Simulation summary

According to B2GP-PLYP-D3(BJ)//ωB97X-D3(BJ), the gas-phase dissociative ionization e⁻ + ZrCp2 → ZrCp + Cp⁺ + 2 e⁻ (remark: not checked against measurements; a ground state's spin is unsure) has a thermodynamic energy threshold E$_{thr}$ at 0 K of 13.29 eV.
According to PBE0-D3(BJ)//ωB97X-D3(BJ), the gas-phase dissociative ionization e⁻ + InMe2(hfac) → InMe2⁺ + hfac + 2 e⁻ (hfac: hexafluoroacetylacetonato) (remark: not checked against measurements) has a thermodynamic energy threshold E$_{thr}$ at 0 K of 10.15 eV.
At the ωB97M-V//ωB97X-D3(BJ) level, the dissociative attachment process e + WFCl$_5$ → Cl⁻ + WFCl$_4$ in the gas phase (remark: not checked against measurements; far from the other functionals) shows a thermodynamic energy threshold E$_{thr}$ at 0 K of -1.60 eV.
At the B2GP-PLYP-D3(BJ)//ωB97X-D3(BJ) level, the gas-phase dissociative electron attachment e⁻ + Ru(allyl)I(CO)2 → RuI(CO)2 + allyl⁻ (remark: not checked against measurements) shows a thermodynamic energy threshold E$_{thr}$ at 0 K of 2.24 eV.
According to PBE0-D3(BJ)//ωB97X-D3(BJ), the gas-phase dissociative ionization e⁻ + CoCp(OH2) → CoCp⁺ + H2O + 2 e⁻ (remark: not checked against measurements) has a thermodynamic energy threshold E$_{thr}$ at 0 K of 7.45 eV.
According to PBE0-D3(BJ)//ωB97X-D3(BJ), the ionizing collision of an electron with a free GeClI molecule producing GeI + Cl⁺ + 2e (remark: not checked against measurements) has a thermodynamic energy threshold E$_{thr}$ at 0 K of 16.92 eV.
At the CCSD(T)//ωB97X-D3(BJ) level, the ionizing collision of an electron with a free Si(SiH$_3$)Cl molecule producing Si(SiH$_3$) + Cl⁺ + 2e (remark: not checked against measurements) shows a thermodynamic energy threshold E$_{thr}$ at 0 K of 17.17 eV.
At the PBE0-D3(BJ)//ωB97X-D3(BJ) level, dissociative electron ionisation of isolated ZrF$_4$(CO) (products: ZrF$_4$, CO⁺, 2 e⁻) (remark: not checked against measurements) shows a thermodynamic energy threshold E$_{thr}$ at 0 K of 14.25 eV.
According to PBE0-D3(BJ)//ωB97X-D3(BJ), the gas-phase ion-pair formation e⁻ + Rh(C5Me5) → Rh⁻ + C5Me5⁺ + e⁻ (remark: not checked against measurements; an atom's spin-orbit lowering may be too small) has a thermodynamic energy threshold E$_{thr}$ at 0 K of 8.61 eV.
At the B2GP-PLYP-D3(BJ)//ωB97X-D3(BJ) level, the gas-phase ion-pair formation e⁻ + COBr2 → COBr⁺ + Br⁻ + e⁻ (remark: not checked against measurements) shows a thermodynamic energy threshold E$_{thr}$ at 0 K of 7.37 eV.
According to r²SCAN-D4//ωB97X-D3(BJ), the gas-phase dissociative electron attachment e⁻ + Nb(vinyl)F4 → Nb(vinyl)F3 + F⁻ (remark: not checked against measurements) has a thermodynamic energy threshold E$_{thr}$ at 0 K of 2.17 eV.
At the r²SCAN-D4//ωB97X-D3(BJ) level, the gas-phase dissociative electron attachment e⁻ + RhMe(CO)4 → Rh(CO)4⁻ + CH3 (remark: not checked against measurements) shows a thermodynamic energy threshold E$_{thr}$ at 0 K of -1.08 eV.
According to B2GP-PLYP-D3(BJ)//ωB97X-D3(BJ), the gas-phase dissociative ionization e⁻ + Hdmae → CH2NMe2 + CH2OH⁺ + 2 e⁻ (parent molecule: 2-dimethylaminoethanol) (remark: this method's mean absolute error is over its lab check's limit) has a thermodynamic energy threshold E$_{thr}$ at 0 K of 10.77 eV.
At the CCSD(T)//ωB97X-D3(BJ) level, the reaction (CF$_3$)$_2$CO(g) + e⁻ → CF$_3$CO⁺(g) + CF$_3$(g) + 2e⁻ (parent molecule: hexafluoroacetone) shows a thermodynamic energy threshold E$_{thr}$ at 0 K of 12.08 eV.
According to ωB97M-V//ωB97X-D3(BJ), the gas-phase dissociative electron attachment e⁻ + Hf(NMe2)(OH) → Hf(OH)⁻ + NMe2 (remark: not checked against measurements; an electronic state is unsure) has a thermodynamic energy threshold E$_{thr}$ at 0 K of 4.00 eV.
According to CCSD(T)//ωB97X-D3(BJ), the gas-phase ion-pair dissociation e⁻ + MoO$_2$S → MoO$_2$⁺ + S⁻ + e⁻ (remark: not checked against measurements; some of this molecule's thresholds have a large triples correction) has a thermodynamic energy threshold E$_{thr}$ at 0 K of 10.71 eV.